a-In-Zn-O (In:Zn = 1:2) containing an H_i defect, averaged across samples, E_F at the CBM, relative to half the H₂ energy
functional: HSE06 (relaxed in HSE06)
remark: a learned potential made the glass; the activation energy is too high, to judge by measurements
lowest formation energy plus long-range migration barrier (charge +1): 0.00 eV

elementary step *CH₃CH₂CH₂CH₂ → *CH₃CH₂CH₂CH + *H over Sc/Si-terminated ScSi(010) (lattice parameters ordered c < a < b)
functional: rev-vdW-DF2
remark: not checked against measurements
reaction energy (each species adsorbed separately): 0.72 eV

polar orthorhombic (Pca21) ZrO2 with Sn on 6.25% of the cation sites, clamped to the polar phase's (111) plane at -2% biaxial strain, in its own lowest orientation, one quasi-random Zr30Sn2O64 cell
functional: HSE06 on r2SCAN+rVV10 geometries
remark: not checked against measurements
energy relative to the polar Pca21 film: -0.4 meV per formula unit

amorphous oxide of In and Zn in the atomic ratio 1:1, In atom (bonded to 6 O; 3.49 Å from the defect) at an O vacancy (charge +2; the missing O was bonded to 2 In and 2 Zn; nearest metals In at 2.1 Å, In at 2.2 Å, Zn at 2.4 Å, Zn at 2.7 Å and Zn at 3.3 Å)
functional: DFT-r2SCAN
remark: such values missed their lab check, which had only other elements; a learned potential made the glass
quadrupole coupling C_Q of ¹¹⁵In: -150 MHz
field-gradient asymmetry η: 0.31